PBE+D3(BJ) gives ScTaCl₈ (space group P2) (-1% biaxial strain parallel to (001)) a min. optical phonon freq. at Γ (imag. as negative) of 44.00 1/cm and an average high-frequency dielectric constant of 3.587. MACE-MPA-0 (machine-learned potential) predicts that Ba₃HfTi₂O₉ (space group Cmm2) has a min. optical phonon freq. at Γ (imag. as negative) of 54.43 1/cm. PET-OMat-S (machine-learned potential) gives NiIn₂SnO₆ (space group P-6m2) a min. optical phonon freq. at Γ (imag. as negative) of 69.53 1/cm. Experiment gives unstrained SrTiO3 (Pm-3m) an electronic permittivity of 6.2 (from n squared) and a refractive index of 2.4028 (at 600 nm). r2SCAN meta-GGA predicts that SrTiO₃ (space group Amm2) (-0.8% axial strain in the [100] direction) has a min. optical phonon freq. at Γ (imag. as negative) of 103.8 1/cm, an average high-frequency dielectric constant of 5.458 and a mean long-wavelength refractive index of 2.336.